r2SCAN predicts that a neutral As vacancy (V_As) (site 1 of 2) in AlGa₆P₅As₂ (space group No. 8) (calculated in a cell of 42 atoms) has a net spin moment of the cell of 1 μB and a largest spin moment on one atom of 0.190 μB.

LDA predicts that neutral Al on the Nb site (Al_Nb) in NbAlO₄ (space group No. 216) (calculated in a cell of 24 atoms) has a net spin moment of the cell of 2 μB and a largest spin moment on one atom of 0.250 μB.

r2SCAN predicts that Si at the Al position (Si_Al) (site 5 of 6) in Al₆GaInN₈ (space group No. 156) (x_Si = 16.7%) (remark: doubtful) has a net spin moment of the cell of 0.383 μB and a largest spin moment on one atom of 0.118 μB.

r2SCAN gives a neutral Fr vacancy (V_Fr) in MgFr₂S₂ (space group No. 72) (calculated in a cell of 30 atoms) a net spin moment of the cell of 1 μB and a largest spin moment on one atom of 0.112 μB.

r2SCAN predicts that W at the Ni position (W_Ni) in L12 Ni₃Mn (sublattice concentration 1/24) (remark: doubtful) has a net spin moment of the cell of 40.63 μB.

r2SCAN predicts that a neutral Cl vacancy (site 1 of 2) in Rb4HCl2Br (space group P2/m) (32-atom cell) has a net spin moment of the cell of 1 μB and a largest spin moment on one atom of 0.023 μB.

PBEsol gives Se at the Sb position (Se_Sb) (site 3 of 4) in Al₄CdSb₄S (space group No. 160) (sublattice concentration 1/16) (remark: doubtful: the moment doesn't fit the electron count, so bands are partly filled on this k-mesh) a net spin moment of the cell of 0.555 μB and a largest spin moment on one atom of 0.018 μB.

PBEsol predicts that Nb at the Ni position (Nb_Ni) in NiBa₃O₄ (space group No. 167) (sublattice concentration 1/4) has a net spin moment of the cell of 5 μB and a largest spin moment on one atom of 1.128 μB.

r2SCAN+D3(BJ) gives a neutral In-on-Se antisite (site 5 of 6) in In5Ga3Te2Se6 (space group P3m1) (48-atom cell) (remark: doubtful: the moment doesn't fit the electron count, so bands are partly filled on this k-mesh) a net spin moment of the cell of 0.762 μB and a largest spin moment on one atom of 0.094 μB.

PBEsol+SOC gives P substituting for O in GdVO4 (space group I41/amd) (1 in 24) (remark: doubtful) a net spin moment of the cell of 42.73 μB, a largest spin moment on one atom of 6.745 μB and a largest orbital moment on one atom, in size of 0.022 μB.

r2SCAN gives Re at the Si position (Re_Si) in Zn₂SiO₄ phase II (sublattice concentration 1/4) a net spin moment of the cell of 1.074 μB.

PBEsol gives Co at the vanadium position (Co_V) in V₂Ni₃O₈ (space group No. 64) (sublattice concentration 1/4) (remark: doubtful) a net spin moment of the cell of 6.023 μB and a largest spin moment on one atom of 2.396 μB.